{"formula": "Mn2FePt3", "sg": "Pmmm", "case": "on the lattice of Mn2FeNi3", "xc": "PBEsol", "remark": "doubtful", "DOS within ~0.2 eV of EF [states/eV per atom]": 1.168}
{"formula": "L12 Fe3Al", "sg": "Pm-3m", "xc": "r2SCAN", "DOS within ~0.2 eV of EF [states/eV per atom]": 0.359, "avg. Fermi velocity vF [10⁵ m/s]": 3.644, "near-EF spin polarization [%]": -46.92, "largest atomic spin magnetic moment [μ_B]": 2.524, "experiment": "Fe3Al (D03, Fm-3m): ordered moment 1.46 μB (for Fe, Fe1 site)"}
{"formula": "β-cobalt aluminide", "case": "fixed CoFe cell", "xc": "PBE", "remark": "doubtful", "DOS within ~0.2 eV of EF [states/eV per atom]": 0.438, "avg. Fermi velocity vF [10⁵ m/s]": 3.117}
{"formula": "lead copper hydride PbCuH4", "sg": "P4/mmm", "xc": "PBE", "DOS within ~0.2 eV of EF [states/eV per atom]": 0.218}
{"formula": "FeCo2", "sg": "C2/m", "case": "+3% biaxial strain in the (001) plane, other dimensions held", "xc": "PW91", "DOS within ~0.2 eV of EF [states/eV per atom]": 0.939, "near-EF spin polarization [%]": -68.32, "largest atomic spin magnetic moment [μ_B]": 2.650}
{"formula": "SnCd4STe4", "sg": "R3m", "xc": "rev-vdW-DF2", "DOS within ~0.2 eV of EF [states/eV per atom]": 0.248}
{"formula": "Ag3Ga4 intermetallic", "sg": "Amm2", "xc": "r2SCAN", "DOS within ~0.2 eV of EF [states/eV per atom]": 0.302}
{"formula": "MoHfP2", "sg": "P-3m1", "case": "+2.4% uniaxial strain along [11-20]", "xc": "r2SCAN", "DOS within ~0.2 eV of EF [states/eV per atom]": 0.411}
{"formula": "gold zinc phosphide AuZnP3", "sg": "C2/m", "case": "under uniaxial strain of +3% in the [100] direction", "xc": "PBEsol", "DOS within ~0.2 eV of EF [states/eV per atom]": 0.233, "strain energy Es [meV/atom]": 3.982, "uniaxial stress (+ tensile, − compressive) [GPa]": 2.501}
{"formula": "Ta3Nb3Sn2 intermetallic", "sg": "R32", "case": "fixed Ta3Nb3Ge2 cell", "xc": "LAK", "DOS within ~0.2 eV of EF [states/eV per atom]": 1.112}
{"formula": "cadmium gallium niobium oxide Cd2GaNbO6", "sg": "P4/mmm", "case": "fixed Pb2GaNbO6 cell", "xc": "PBEsol", "remark": "doubtful", "DOS within ~0.2 eV of EF [states/eV per atom]": 0.040}
{"formula": "lead iron tin oxide PbFe2SnO6", "sg": "P4/mmm", "xc": "PBE", "DOS within ~0.2 eV of EF [states/eV per atom]": 0.396, "near-EF spin polarization [%]": -0.06, "largest atomic spin magnetic moment [μ_B]": 2.832}
{"formula": "MnCoPd3Ni3", "sg": "P-4m2", "xc": "PBEsol", "DOS within ~0.2 eV of EF [states/eV per atom]": 1.086, "near-EF spin polarization [%]": -67.96, "largest atomic spin magnetic moment [μ_B]": 3.481}
{"formula": "Li2Ba2Cd3Sn3 intermetallic", "sg": "Cm", "case": "(100)-plane biaxial strain: -2.25%", "xc": "PBEsol", "DOS within ~0.2 eV of EF [states/eV per atom]": 0.493}
{"formula": "Al2Na2SiSb", "sg": "P4mm", "case": "fixed Na2Al2SiGe cell", "xc": "revPBE", "remark": "doubtful", "DOS within ~0.2 eV of EF [states/eV per atom]": 0.299}
{"formula": "TaVN2", "sg": "P4/mmm", "xc": "WC", "remark": "doubtful", "DOS within ~0.2 eV of EF [states/eV per atom]": 0.710}